Calculated properties

With r2SCAN+rVV10, we obtain for an inhibitor layer of butanal (bound by butanal → C4H7O* + ½ H2) on Ru(0001) (clean surface) (surface cell area 1.57 nm², 0.6 molecules nm⁻²) a mean surface-adsorbate C-Ru bond length of 2.28 Å, a mean surface-adsorbate O-Ru bond length of 2.20 Å, a mean Bader charge summed over the atoms of a molecule's largest adsorbed fragment of -0.63 e and an inhibitor-induced change in the dipole moment of the cell, relative to the uninhibited surface, positive if its positive end points away from the surface of 0.44 e Å.

With LAK on r2SCAN geometries, we obtain for an O atom (bonded to 1 In, 1 Ga and 1 Zn at 1.82 to 2.10 Å) (the higher in coupling of 2 such) in amorphous InGaZnO4 of low density (4.75 g/cm³) (defect-free, quenched sample 8) (remark: such values missed their lab check; a learned potential made the glass) a nuclear quadrupole coupling constant C_Q of ¹⁷O of 5.50 MHz.

With r2SCAN+rVV10, we obtain for the reaction SiHCl* → Si* + HCl(g) (elimination from an adsorbed fragment; the group's Cl leaves with one of its own H atoms) bridging the two atoms of one dimer (Si and Si) on otherwise H-covered Si(001)-2×1 (2.36 nm² cell) a ZPE contribution to the activation energy of -0.12 eV and a zero-point energy correction to the reaction energy to the separated products of -0.08 eV.

With r2SCAN on HSE06 geometries, we obtain for a pair made of an interstitial H atom and an interstitial F atom in alpha-quartz SiO2 (charge +1, spin 1/2, about C1 symmetry, nucleus: Si with 4 O at 1.60 to 1.81 Å and 1 F at 1.63 Å, 1.81 Å from the atom with the most spin) (remark: HSE06, which gave the structure, may spread the hole too far; the isotropic part lacks core polarization) a ²⁹Si isotropic hyperfine coupling constant of 20.6 MHz and an anisotropic ²⁹Si hyperfine constant b (A∥ = a + 2b) of -0.87 MHz.

Calculations on the reaction ZnEt* → Zn* + Et* (further dissociation; following ZnEt2 → ZnEt* + Et*; the grafted Zn is bonded to three Mo of the surface) on clean (110) surface of Mo (cell cross-section 1.12 nm² parallel to the surface) with r2SCAN+rVV10 yield a d(Zn–C) at the TS (bond cleaved) of 2.21 Å and a lower bound on the magnitude of the imaginary frequency at the transition state of 81 1/cm.

Calculations on wurtzite AlN doped with 8.33% B on the cation sites ((0001) film with ε_xx = ε_yy = -2% in the film plane, one Al44B4N48 SQS supercell, all dipoles reversed together via the layered hexagonal structure) with DFT-r2SCAN (remark: not checked against measurements) yield an energy barrier for polarization reversal of 521.1 meV per formula unit and a ΔE(reversed − initial), same dopant site occupancy of 0.0 meV per formula unit.

Calculations on a pair made of Ta on the Hf site and C on the O site in orthorhombic Hf1 O2 (Pca21) (charge -1, at a 4-fold site of O, C1 symmetry, atom: the defect's C, with 1 Ta, 3 Hf and 4 O as neighbours) with DFT-r2SCAN yield a largest eigenvalue of the on-site force-constant matrix (all other atoms held fixed) of 35.7 eV/Å², an intermediate principal value of the onsite force-constant tensor Φ_ii (all other atoms clamped) of 19.3 eV/Å² and a self-force constant along the softest principal axis with the rest of the lattice frozen of 16.2 eV/Å².